compound  system  theory  remark  energy of the heaped or upright form less the flat-lying form [eV]
a 2-atom Rh cluster on TiN(111), with a full layer of O in the places of the next N  unreacted with the surface  r2SCAN+rVV10  this method missed its lab check; rests on an intact structure that is metastable against reacting with the surface; an idealized termination  0.97